Simulation summary

Calculations on the aluminum-nitrogen pair (AlB–NB) in h-boron nitride (space group P6₃/mmc) (at the measured lattice, charge -1, spin 1/2, about C1 symmetry, nucleus: B with 3 N at 1.48 to 1.50 Å, with the most spin) with hybrid DFT (HSE06) (remark: this charge is never the stable one; a lower, rearranged state exists; in a test radical the isotropic part was over 25% off the all-electron value) yield a ¹¹B Fermi contact term A_iso of 43.5 MHz and a b(¹¹B) (A∥ = a + 2b) of 20.0 MHz.